First-principles data

cubic TaAuCuZn (space group F4̄3m), at the lattice parameters of HfAuCuZn | DFT (r2SCAN) | mean density of states in a window of roughly ±0.2 eV centred on EF: 0.434 states/eV per atom | mean Fermi speed: 4.764 10⁵ m/s | intraband plasma frequency ωp (isotropic average): 4.553 eV | direction-averaged resistivity scaling figure of merit (ρ0λ): 13.11 10⁻¹⁶ Ω m²
hexagonal TiTaInC (space group P6₃mc), at the lattice parameters of TiVInC | DFT (PBEsol) | mean density of states in a window of roughly ±0.2 eV centred on EF: 0.303 states/eV per atom
hexagonal SrAg₂Al₃ (space group P6/mmm) | DFT-LDA | mean density of states in a window of roughly ±0.2 eV centred on EF: 0.292 states/eV per atom
Sr2FeO2F2 (space group I4/mmm), -1.2% uniaxial strain along [110] | TM | mean density of states in a window of roughly ±0.2 eV centred on EF: 0.222 states/eV per atom | near-EF spin polarization: -70.86 % | maximum site-projected spin moment: 3.153 μB
cubic AgLa (space group Pm3̄m) | HSE03 | mean density of states in a window of roughly ±0.2 eV centred on EF: 0.767 states/eV per atom | mean Fermi speed: 5.835 10⁵ m/s
orthorhombic HfSi (space group Cmcm), at the lattice parameters of TiSi | DFT (r2SCAN) | mean density of states in a window of roughly ±0.2 eV centred on EF: 0.215 states/eV per atom | mean Fermi speed: 6.176 10⁵ m/s | intraband plasma frequency ωp (isotropic average): 4.338 eV | direction-averaged resistivity scaling figure of merit (ρ0λ): 19.98 10⁻¹⁶ Ω m²
Ti3Ru (space group Immm) | hybrid DFT (HSE06) | mean density of states in a window of roughly ±0.2 eV centred on EF: 0.741 states/eV per atom | mean Fermi speed: 3.173 10⁵ m/s | modulus of rigidity (Hill average): 92.10 GPa | VRH Young's modulus: 232.9 GPa | Poisson's ratio (Voigt–Reuss–Hill average): 0.264 | polycrystalline longitudinal sound velocity: 6.644 km/s
orthorhombic Sn₂Ge₄SiC (space group Fmm2), +0.8% uniaxial strain parallel to [001] | r2SCAN+D3(BJ) | mean density of states in a window of roughly ±0.2 eV centred on EF: 0.029 states/eV per atom
Cu3AsSe4 (space group P-43m), at 0.5 GPa | DFT (r2SCAN) | mean density of states in a window of roughly ±0.2 eV centred on EF: 0.361 states/eV per atom
D0a TiCu₃, -1% uniaxial strain parallel to [100] | DFT-LDA | mean density of states in a window of roughly ±0.2 eV centred on EF: 0.664 states/eV per atom
orthorhombic TaW₃Mo₄ (space group Pmmm) | DFT (PBEsol) (remark: doubtful) | mean density of states in a window of roughly ±0.2 eV centred on EF: 0.507 states/eV per atom
cubic Mo₆PtAg (space group Pm3̄) | LDA (VWN) | mean density of states in a window of roughly ±0.2 eV centred on EF: 0.877 states/eV per atom
orthorhombic Mo₂PtAu (space group Cmmm), at the lattice parameters of Nb₂PtAu | DFT-LDA | mean density of states in a window of roughly ±0.2 eV centred on EF: 1.038 states/eV per atom | mean Fermi speed: 3.399 10⁵ m/s
half-Heusler MgPtSb | HSE12 | mean density of states in a window of roughly ±0.2 eV centred on EF: 0.331 states/eV per atom | mean Fermi speed: 10.04 10⁵ m/s
trigonal MoVS₂Se₂ (space group P3m1), under an applied pressure of 3 GPa | DFT-LDA | mean density of states in a window of roughly ±0.2 eV centred on EF: 0.479 states/eV per atom | near-EF spin polarization: -13.06 % | maximum site-projected spin moment: 0.354 μB
tetragonal BaPt₂Au₄ (space group I4/mmm) | DFT (r2SCAN) | mean density of states in a window of roughly ±0.2 eV centred on EF: 0.406 states/eV per atom
stannite Cu2MnSnSe4 (space group I-42m) | DFT (r2SCAN) | mean density of states in a window of roughly ±0.2 eV centred on EF: 0.044 states/eV per atom | near-EF spin polarization: 59.33 % | maximum site-projected spin moment: 4.399 μB
tetragonal CsCdBi (space group P4/nmm) | DFT-LDA | mean density of states in a window of roughly ±0.2 eV centred on EF: 0.120 states/eV per atom
cubic Pd₃In (space group Pm3̄m), (111)-plane biaxial strain: +0.75% | hybrid DFT (HSE06) (remark: doubtful: the k-mesh, or the interpolation on it, may be too coarse) | mean density of states in a window of roughly ±0.2 eV centred on EF: 0.485 states/eV per atom
ZrIrCuZn (space group I-4m2) | r2SCAN+D3(BJ) | mean density of states in a window of roughly ±0.2 eV centred on EF: 0.484 states/eV per atom | mean Fermi speed: 3.424 10⁵ m/s
trigonal GaWCN (space group P3m1), at the lattice parameters of AlWCN | DFT (PBEsol) | mean density of states in a window of roughly ±0.2 eV centred on EF: 0.235 states/eV per atom | mean Fermi speed: 4.572 10⁵ m/s | intraband plasma frequency ωp (isotropic average): 3.476 eV | in-plane Drude plasma frequency: 3.344 eV | Drude ħω_p (c-axis component): 3.724 eV | direction-averaged resistivity scaling figure of merit (ρ0λ): 20.91 10⁻¹⁶ Ω m²
orthorhombic Li₅Ag₃ (space group Cmmm) | WC | mean density of states in a window of roughly ±0.2 eV centred on EF: 0.349 states/eV per atom
Ru2CuAl (space group P4/mmm) | DFT (PBEsol) | mean density of states in a window of roughly ±0.2 eV centred on EF: 0.809 states/eV per atom | modulus of rigidity (Hill average): 110.2 GPa | VRH Young's modulus: 285.6 GPa | elastic tensor component C11: 433.0 GPa | elastic tensor component C12: 73.43 GPa | elastic tensor component C13: 197.2 GPa
tetragonal Ti₅Rh (space group P4/mmm) | vdW-DF-cx | mean density of states in a window of roughly ±0.2 eV centred on EF: 1.270 states/eV per atom
tetragonal TaPd₆Sb (space group P4/mmm) | LDA (VWN) | mean density of states in a window of roughly ±0.2 eV centred on EF: 0.531 states/eV per atom
tetragonal NbCu₂Zn₃ (space group P4/mmm) | hybrid DFT (HSE06) | mean density of states in a window of roughly ±0.2 eV centred on EF: 0.278 states/eV per atom
cubic HfZr₃N (space group Pm3̄m) | hybrid DFT (HSE06) | mean density of states in a window of roughly ±0.2 eV centred on EF: 0.758 states/eV per atom
hexagonal Ti₆PdSb₂ (space group P6̄2m) | hybrid DFT (HSE06) | mean density of states in a window of roughly ±0.2 eV centred on EF: 0.543 states/eV per atom
tetragonal AlHf₄N₄ (space group I4/m) | r2SCAN+SOC | mean density of states in a window of roughly ±0.2 eV centred on EF: 0.419 states/eV per atom
triclinic Mg₂ScWS₃O₃ (space group P1) | hybrid DFT (HSE06) (remark: doubtful: a missing or small moment may come from starting with too little spin, or none) | mean density of states in a window of roughly ±0.2 eV centred on EF: 0.248 states/eV per atom
hexagonal YMg₃ (space group P6₃/mmc), at the lattice parameters of YAl₃ | rVV10 | mean density of states in a window of roughly ±0.2 eV centred on EF: 0.647 states/eV per atom
tetragonal Ti₃Pd (space group I4/mmm) | rev-vdW-DF2 (remark: doubtful: the average over energy may be far from the value at the Fermi level itself, and can even change the other way) | mean density of states in a window of roughly ±0.2 eV centred on EF: 1.573 states/eV per atom